First-principles data

Task: estimate the r²SCAN+rVV10 result for Pm-3m HoTl(110) on I-4 Ni3P(110).
Answer: work of separation per unit area 2.66 J m⁻², shortest interatomic distance across the interface 2.49 Å and work function difference (HoTl minus Ni3P) -1.08 eV

Q: What does r²SCAN+rVV10 give for cubic InP(110) covered by rhombohedral RbErO2(10-14)?
A: The work of separation per unit area is 0.570 J m⁻², the shortest interatomic distance across the interface is 2.11 Å and the interface dipole Δ is -2.12 eV.

Q: What does r²SCAN+rVV10 give for hexagonal ZnO(10-10) covered by scheelite CaWO4(101)?
A: The work of separation per unit area is 0.954 J m⁻², the shortest interatomic distance across the interface is 2.00 Å and the interface dipole Δ is -1.18 eV.

Q: What does r²SCAN+rVV10 give for P63/mmc MnTe(0001) on R-3c Ga2O3(0001)?
A: The work of separation per unit area is 0.317 J m⁻², the shortest interatomic distance across the interface is 2.90 Å and the interface dipole Δ is -1.43 eV.

Task: estimate the r²SCAN+rVV10 result for orthorhombic AlGaN2(010) [wurtzite (10-10)] covered by cubic CoSi2(110), lattice match 4 (remark: this method failed a lab check: work of separation).
Answer: work of separation per unit area 2.40 J m⁻²

Task: estimate the r²SCAN+rVV10 result for P63/mmc RhTe(10-11) on P-3m1 La2O3(01-11) (remark: this method failed a lab check: work of separation).
Answer: work of separation per unit area 0.875 J m⁻²

Q: What does r²SCAN+rVV10 give for hexagonal BaAgSb(10-12) covered by rhombohedral MgCN2(01-12)?
A: The work of separation per unit area is 0.624 J m⁻², the shortest interatomic distance across the interface is 2.47 Å and the interface dipole Δ is -0.163 eV.

Task: estimate the r²SCAN+rVV10 result for WC-terminated W2C(110) with a Mo(110) overlayer.
Answer: interface separation energy 5.21 J m⁻², work of adhesion Wad (at most 2γ_metal) 5.21 J m⁻², angle of contact 57.0 degrees and interface spacing 1.55 Å

Task: estimate the r²SCAN+rVV10 result for tetragonal K2PdCl4(001) covered by cubic KCl(100).
Answer: work of separation per unit area 0.211 J m⁻², shortest interatomic distance across the interface 3.02 Å and interface dipole Δ 1.23 eV

Task: estimate the r²SCAN+rVV10 result for Im-3m Na(110) on P63/mmc Zn(0001).
Answer: work of separation per unit area 0.914 J m⁻², shortest interatomic distance across the interface 2.95 Å and work function difference (Na minus Zn) -1.34 eV

Q: What does r²SCAN+rVV10 give for cubic Cu3VS4(110) covered by tetragonal CoPt(100) (remark: this method failed a lab check: work of separation)?
A: The work of separation per unit area is 1.79 J m⁻².

Q: What does r²SCAN+rVV10 give for tetragonal Bi2O2Se(101) covered by cubic CsH(111)?
A: The work of separation per unit area is 0.653 J m⁻², the shortest interatomic distance across the interface is 2.14 Å and the interface dipole Δ is -3.09 eV.